* h-BN [P63/mmc], interstitial Ru: r2SCAN+rVV10 Q<sub>Bader</sub>(Ru), q = +2 0.86 e, Q<sub>Bader</sub>(Ru), q = +1 0.59 e, Q<sub>Bader</sub>(Ru), q = 0 0.31 e, Q<sub>Bader</sub>(Ru), q = -1 0.04 e, Q<sub>Bader</sub>(Ru), q = -2 -0.23 e
* InN, ruthenium replacing indium: DFT (r2SCAN) Q<sub>Bader</sub>(Ru), q = +3 1.61 e, Q<sub>Bader</sub>(Ru), q = +2 1.47 e
* quartz-type GeO<sub>2</sub>, ruthenium interstitial defect: DFT (r2SCAN) (remark: this charge state isn't settled) Q<sub>Bader</sub>(Ru), q = +4 1.94 e, Q<sub>Bader</sub>(Ru), q = +3 1.55 e
* HfSiO4 [I41/amd], interstitial Ru: DFT (r2SCAN) Q<sub>Bader</sub>(Ru), q = +4 1.74 e, Q<sub>Bader</sub>(Ru), q = +3 1.40 e, Q<sub>Bader</sub>(Ru), q = +2 1.02 e, Q<sub>Bader</sub>(Ru), q = +1 0.57 e, Q<sub>Bader</sub>(Ru), q = 0 0.01 e, Q<sub>Bader</sub>(Ru), q = -2 -0.96 e
* zincblende CdS, ruthenium replacing cadmium: DFT (r2SCAN) (remark: this charge state isn't settled) Q<sub>Bader</sub>(Ru), q = 0 0.82 e
* α-BeO, ruthenium interstitial defect: DFT (r2SCAN) Q<sub>Bader</sub>(Ru), q = +5 2.07 e, Q<sub>Bader</sub>(Ru), q = +4 1.74 e, Q<sub>Bader</sub>(Ru), q = +3 1.34 e, Q<sub>Bader</sub>(Ru), q = +2 0.86 e, Q<sub>Bader</sub>(Ru), q = +1 0.33 e, Q<sub>Bader</sub>(Ru), q = 0 -0.30 e
* Ru(0001) with an adatom, added Ru atom (originally bonded to 3 Ru), 1.57 nm² cell: r2SCAN+rVV10 atoms-in-molecules (AIM) Bader charge of Ru 0.00 e, bond length from the Ru atom to its nearest bonded surface atom 2.41 Å
* γ-InSe [R3m], ruthenium interstitial defect: r2SCAN+rVV10 Q<sub>Bader</sub>(Ru), q = +1 -0.36 e, Q<sub>Bader</sub>(Ru), q = 0 -0.56 e, Q<sub>Bader</sub>(Ru), q = -1 -0.61 e
* bixbyite In2O3 [Ia-3], Ru on In's site, on the 8a site with 6 O neighbours at a mean 2.18 Å: DFT (r2SCAN) Q<sub>Bader</sub>(Ru), q = +2 2.16 e, Q<sub>Bader</sub>(Ru), q = +1 1.90 e